Calculated properties

gas-phase reaction cyclo[C(CH3)CH2CH2CH2CH] → MeCpH + H2, MeCpH: 1-methylcyclopentadiene by rev-vdW-DF2//PBE0-D3(BJ) (remark: not checked against measurements) → molar reaction enthalpy at 298 K 88.4 kJ/mol
metathesis reaction NbBr₅ + Zn(C₂H₅)₂ → Nb(C₂H₅)Br₄ + Zn(C₂H₅)Br in the gas phase by ωB97M-V//ωB97X-D3(BJ) (remark: not checked against measurements) → ΔH of reaction at 298 K -77.3 kJ/mol, ΔG_rxn (100 °C, 1 bar) -78.3 kJ/mol, ΔG_rxn (200 °C, 1 bar) -78.8 kJ/mol, ΔG_rxn (300 °C, 1 bar) -79.4 kJ/mol, ΔG_rxn (400 °C, 1 bar) -80.0 kJ/mol
gas-phase reaction Al(CH3)ClI → AlClI + CH3 by r2SCAN-D4//PBE0-D3(BJ) (remark: not checked against measurements) → molar reaction enthalpy at 298 K 313.9 kJ/mol
metathesis reaction SiF₄ + Al(CH₃)₃ → SiF₃CH₃ + Al(CH₃)₂F in the gas phase by ωB97M-V//ωB97X-D3(BJ) (remark: not checked against measurements) → ΔH of reaction at 298 K -73.2 kJ/mol, ΔG_rxn (100 °C, 1 bar) -80.4 kJ/mol, ΔG_rxn (200 °C, 1 bar) -82.6 kJ/mol, ΔG_rxn (300 °C, 1 bar) -84.9 kJ/mol, ΔG_rxn (400 °C, 1 bar) -87.2 kJ/mol
gas-phase reaction BMe2(NiPr2) → BHMe2 + iPrN=CMe2 by PBE0-D3(BJ) (remark: not checked against measurements) → enthalpy change of the reaction at 298 K 193.1 kJ/mol, reaction entropy at a temperature of 298 K and a pressure of 1 bar 212 J/(mol K)
the gas-phase reaction BiH2(nPr) → BiH3 + propene by ωB97M-V//PBE0-D3(BJ) (remark: not checked against measurements) → enthalpy change of the reaction at 298 K 87.1 kJ/mol, reaction Gibbs free energy at 298 K and 1 bar 42 kJ/mol, reaction Gibbs free energy at 500 K and 1 bar 10 kJ/mol, reaction Gibbs free energy at 700 K and 1 bar -21 kJ/mol
the gas-phase reaction CH3CH(CH3)NCCHNC(CH3)CH3 → CH3C(CH3)NCH + CH3CH(CH3)NC by r2SCAN-D4//PBE0-D3(BJ) (remark: not checked against measurements) → molar reaction enthalpy at 298 K 195.7 kJ/mol
gas-phase reaction AlHCl2 → AlCl + HCl by rev-vdW-DF2//PBE0-D3(BJ) (remark: the same calculation in ωB97M-V missed its lab check) → molar reaction enthalpy at 298 K 197.5 kJ/mol
gas-phase reaction NbBr4 → NbBr3 + Br by CCSD(T)//PBE0-D3(BJ) (remark: not checked against measurements) → molar reaction enthalpy at 298 K 336.5 kJ/mol
the gas-phase reaction MoO2I2 + NH3 → MoO2I(NH2) + HI by r2SCAN-D4//PBE0-D3(BJ) (remark: not checked against measurements) → enthalpy change of the reaction at 298 K 48.7 kJ/mol
gas-phase reaction RuOF → RuF + O by ωB97M(2)//PBE0-D3(BJ) (remark: not checked against measurements; a ground state's spin is unsure; spin-orbit coupling is treated only roughly) → molar reaction enthalpy at 298 K 561.2 kJ/mol
gas-phase reaction SeMe2 + H2O → SeMe(OH) + CH4 by ωB97M(2)//PBE0-D3(BJ) (remark: not checked against measurements) → enthalpy change of the reaction at 298 K 47.5 kJ/mol
gas-phase reaction CH3CH(CH3)NHCCH → CH3CHCH2 + CHCNH2 by optB88-vdW//PBE0-D3(BJ) (remark: not checked against measurements) → molar reaction enthalpy at 298 K 75.6 kJ/mol
the gas-phase reaction Si(CH3)3(OC(CH3)(CHC(CH3)(O))) → Hacac + Si(CH2)(CH3)2, Hacac: acetylacetone (enol) by r2SCAN+rVV10//PBE0-D3(BJ) (remark: not checked against measurements) → molar reaction enthalpy at 298 K 264.8 kJ/mol
gas-phase reaction Al(CH3)ClF → AlCl + CH3F by CCSD(T)//PBE0-D3(BJ) (remark: not checked against measurements) → molar reaction enthalpy at 298 K 344.1 kJ/mol
gas-phase reaction BH2Br → BBr + H2 by optB88-vdW//PBE0-D3(BJ) (remark: not checked against measurements) → molar reaction enthalpy at 298 K 268.7 kJ/mol
gas-phase reaction SiCl3OCH(CH2N(CH3)2)(CH3) → CH3N(CH3)CH2CHCH2 + SiCl3OH by RPBE//PBE0-D3(BJ) (remark: not checked against measurements) → molar reaction enthalpy at 298 K 18.3 kJ/mol
gas-phase reaction Ni(dmap)2 → Ni(dmap)(CH3) + CH3N(CH3)CH2CHO, dmap: 1-dimethylamino-2-propoxide by ωB97M(2)//PBE0-D3(BJ) (remark: not checked against measurements; far from the other functionals; a ground state's spin is unsure) → molar reaction enthalpy at 298 K 296.1 kJ/mol
gas-phase reaction TeHMe → Te + CH4 by CCSD(T)//PBE0-D3(BJ) (remark: not checked against measurements; spin-orbit coupling is treated only roughly) → enthalpy change of the reaction at 298 K 58.3 kJ/mol
gas-phase reaction SiH2I2 + NH3 → SiH2I(NH2) + HI by ωB97M(2)//PBE0-D3(BJ) → enthalpy change of the reaction at 298 K 16.2 kJ/mol
metathesis reaction Nb(CH₃)₃Cl₂ + Si₂H₆ → NbH(CH₃)₃Cl + SiH₃SiH₂Cl in the gas phase by PBE0-D3(BJ)//ωB97X-D3(BJ) (remark: not checked against measurements) → ΔH of reaction at 298 K 79.3 kJ/mol
gas-phase reaction WF6 + SiF(OH)(OSiH3)2 → W(OSiF(OSiH3)2)F5 + HF, second reactant: a molecular model of a silanol beside a fluoride; surface modeled: silica by PBE0-D3(BJ)//ωB97X-D3(BJ) (remark: not checked against measurements) → ΔH of reaction at 298 K -9.0 kJ/mol
the gas-phase reaction Co(CO)3(NO) → Co(CO)2(NO) + CO by ωB97M(2)//PBE0-D3(BJ) (remark: the same calculation in ωB97M-V missed its lab check; far from the other functionals) → molar reaction enthalpy at 298 K 267.2 kJ/mol
reaction of Ni(CH₂CHCH₂)₂ with CH₃OH to form Ni(CH₂CHCH₂)(CH₃O) and CH₃CHCH₂ in the gas phase by CCSD(T)//ωB97X-D3(BJ) (remark: the same calculation in ωB97M-V missed its lab check on transition metals' reaction enthalpies; a large T1 diagnostic) → ΔH of reaction at 298 K 63.1 kJ/mol
gas-phase reaction SiCl2 → SiCl + Cl by ωB97M(2)//PBE0-D3(BJ) → molar reaction enthalpy at 298 K 436.3 kJ/mol
the gas-phase reaction SiHMe3 + H2O → SiMe3(OH) + H2 by ωB97M(2)//PBE0-D3(BJ) → enthalpy change of the reaction at 298 K -90.2 kJ/mol
the gas-phase oxidative addition CoCp(CO) + HCl → CoHCpCl(CO) by CCSD(T)//ωB97X-D3(BJ) (remark: the same calculation in ωB97M-V missed its lab check on transition metals' reaction enthalpies; a large T1 diagnostic; a species has a lower, rearranged form) → ΔH of reaction at 298 K -100.9 kJ/mol
gas-phase reaction Si2Cl6 → SiCl4 + SiCl2 by PBE0-D3(BJ) (remark: not checked against measurements) → molar reaction enthalpy at 298 K 157.2 kJ/mol, entropy change on reaction at a temperature of 298 K and a pressure of 1 bar 168 J/(mol K)
reaction of Al(C₂H₅)₃ with HCl to form Al(C₂H₅)₂Cl and C₂H₆ in the gas phase by r2SCAN-D4//ωB97X-D3(BJ) → ΔH of reaction at 298 K -188.3 kJ/mol
gas-phase reaction Si(CH3)2(N(CH3)2)2 + Si(NH2)4 → Si(CH3)2(NH2)(N(CH3)2) + Si(NH2)3(N(CH3)2), second reactant: a molecular model of an amino group; surface modeled: silicon nitride by r2SCAN-D4//ωB97X-D3(BJ) (remark: not checked against measurements) → ΔH of reaction at 298 K 5.8 kJ/mol
gas-phase reaction Ca(dmap)2 + H2O → Ca(OH)(dmap) + Hdmap, dmap: 1-dimethylamino-2-propoxo by PBE0-D3(BJ) (remark: not checked against measurements) → enthalpy change of the reaction at 298 K 50.1 kJ/mol, reaction entropy at a temperature of 298 K and a pressure of 1 bar 44 J/(mol K)
gas-phase reaction Co(iPr-amd)2 → Co(iPr-amd) + iPr-amd, iPr-amd: N,N'-diisopropylacetamidinate by ωB97M-V//PBE0-D3(BJ) (remark: not checked against measurements) → molar reaction enthalpy at 298 K 412.8 kJ/mol